DFT results

Ru2Ta (space group I4/mmm, #139) was studied in TASK, where its DOS within ~0.2 eV of E_F equals 0.739 states/eV per atom and its ⟨v_F⟩ equals 4.466 10⁵ m/s. Within SevenNet-0 (machine-learned potential), ZnNb4C2S (space group P-6m2, #187) is found to have a min. optical phonon freq. at Γ (imag. as negative) of 46.02 cm^-1. PbSi5C2 (space group Amm2, #38) was studied in GFN1-xTB (tight binding), where its Debye characteristic temperature from elastic data equals 417.6 K. Zn2Pt3La (space group P6/mmm, #191) was studied in HSE06 (remark: without LO-TO splitting), where its highest optical phonon frequency at Γ equals 251 cm^-1. Al2CuTi (space group P4/mmm, #123) (on the lattice of ScCuAl2) was studied in HISS, where its calculated band-gap energy equals 0.00 eV. Au2VNb2 (space group Fmmm, #69) was studied in HSE06, where its V/N equals 16.6 Å^3/atom. CdZn3Cu2Ru2 (space group Fmmm, #69) (-1% biaxial strain in the (001) plane) was studied in r2SCAN, where its longest Zn–X distance (X = first-shell neighbor) equals 2.845 Å and its ε_zz (z normal to the (001) plane) equals 0.871 %. Within M06-SX, ZnMg2BeS4 (space group P-42m, #111) (remark: doubtful: it includes the strain energy of another functional's geometry) is found to have a mixing energy relative to BeZn3S4 and BeMg3S4 in the P-43m structure of 5.743 meV/atom. MoNbSi4C6 (space group P3m1, #156) was studied in BLYP, where its DOS within ~0.4 eV of E_F equals 0.359 states/eV per atom and its maximum local spin moment equals 0.000 Bohr magnetons. Within PET-OMat-S (machine-learned potential), AuYTe2 (space group R-3m, #166) is found to have a min. optical phonon freq. at Γ (imag. as negative) of 43.03 cm^-1, an average κ_L at 300 K of 1.217 W m-1 K-1, a phonon thermal conductivity perpendicular to the c-axis at 300 K of 1.028 W m-1 K-1, a lattice thermal conductivity κ_L along c at 300 K of 1.595 W m-1 K-1 and an average lattice thermal conductivity of the isotopically pure crystal at 300 K of 1.220 W m-1 K-1. SnCaI4 (space group C2/m, #12) was studied in r2SCAN (remark: doubtful: it includes the strain energy of another functional's geometry), where its E_f equals -1.35 eV atom⁻¹. LiCaCoH6 (space group F-43m) (+1% biaxial strain in the (110) plane) was studied in PBEsol (remark: without LO-TO splitting), where its highest optical phonon frequency at Γ equals 1884 cm^-1. Al5MoSc2 (space group I4mm, #107) was studied in PBEsol, where its E_f equals -0.34 eV atom⁻¹. zinc-blende ZnS (space group F-43m) was studied in r2SCAN (remark: doubtful), where its average κ_L at 300 K equals 35.67 W m-1 K-1. Measurements on it find a thermal conductivity of 26.4 W/(m K) (zincblende, 273 K, natural mineral). Within PET-MAD-S 1.6+D3(BJ) (machine-learned potential), LaFBr2 (space group P6_3/mmc, #194) (+0.75% uniaxial strain along [11-20]) is found to have a V/N of 26.7 Å^3/atom. Within PBEsol, Ti5Pd (space group P4/mmm) is found to have a DOS within ~0.2 eV of E_F of 1.269 states/eV per atom, an isotropic shear modulus μ (Hill approximation) of 43.85 GPa, an E_Hill of 118.3 GPa, a second-order elastic constant C11 of 209.0 GPa, a second-order elastic constant C12 of 61.93 GPa and a second-order elastic constant C13 of 120.5 GPa. TaW2Mo2C5 (space group P3m1) was studied in OFR2, where its V/N equals 10.6 Å^3/atom. Within r2SCAN, Li4CuNI2 (space group Immm) is found to have an E_f of -0.90 eV atom⁻¹. Within PBEsol, LaTi2Zn (space group P4/mmm) is found to have a min. optical phonon freq. at Γ (imag. as negative) of 92.92 cm^-1. Within LDA, Zn2CdSe2Te (space group Cmc2_1, #36) is found to have an average electron effective mass of 0.07 m_0. Within PBEsol+SOC, RhAgCaH6 (space group F-43m, #216) is found to have a calculated band-gap energy of 2.09 eV. CuSc4Mg3 (space group P4/mmm, #123) was studied in SOGGA11, where its DOS within ~0.2 eV of E_F equals 1.107 states/eV per atom. Within PET-OMAD-S (machine-learned potential), Al4Ga3Zn (space group Imm2, #44) is found to have an isotropic shear modulus μ (Hill approximation) of 15.47 GPa, an E_Hill of 43.00 GPa, a ν_VRH of 0.390, a longitudinal wave speed c_L in a polycrystal of 4.271 km s⁻¹, a polycrystalline shear wave velocity of 1.817 km s⁻¹ and a Debye characteristic temperature from elastic data of 238.1 K. PtRu (space group P-3m1, #164) (on the lattice of RuNi) was studied in HSE06, where its calculated band-gap energy equals 0.00 eV. SbInS3 (space group P2_1/m, #11) was studied in HSE03, where its calculated band-gap energy equals 1.16 eV. Within MACE-MPA-0 (machine-learned potential), Cu2ZnSnSeS3 (space group Cm) is found to have an isotropic shear modulus μ (Hill approximation) of 23.26 GPa, an E_Hill of 61.97 GPa, a maximum zone-centre phonon frequency ω_max of the modelled cell of 290.8 cm^-1, a mixing energy relative to Cu2ZnSnS4 and Cu2ZnSnSe4 in the P-42m structure of 3.487 meV/atom, a ν_VRH of 0.332 and a longitudinal wave speed c_L in a polycrystal of 4.411 km s⁻¹. Within r2SCAN, Ca2Rh3P (space group R-3m) is found to have a DOS within ~0.2 eV of E_F of 0.469 states/eV per atom, an intraband plasma frequency ω_p (isotropic average) of 4.125 eV, an unscreened plasma energy in the basal plane of 3.836 eV, an intraband plasma energy for polarisation parallel to the c axis of 4.651 eV, an orientationally averaged ρλ figure of merit of 14.53 10⁻¹⁶ Ω m² and a ρ_0λ within the basal plane of 15.75 10⁻¹⁶ Ω m². Within PBEsol+DMFT, RuCo2Si2 (space group I4/mmm, #139) is found to have a calculated band-gap energy of 0.00 eV. Within r2SCAN, Ni2ZrP2 (space group I4/mmm, #139) is found to have a DOS within ~0.2 eV of E_F of 0.338 states/eV per atom. Within r2SCAN, AlZnRh2 (space group Fm-3m, #225) is found to have a ρ_calc of 9.371 g/cm^3, an average nearest-neighbor distance ⟨d_NN⟩ of 2.579 Å, a cell length a of 5.957 Å and an average nearest-neighbor distance at the 8-coordinate Rh site of 2.579 Å. BeK2O2 (space group I4/mmm, #139) was studied in HSE06, where its E_f equals -1.80 eV atom⁻¹. Within HSE06, BaPdInSn2 (space group I4mm) is found to have an E_f of -0.69 eV atom⁻¹.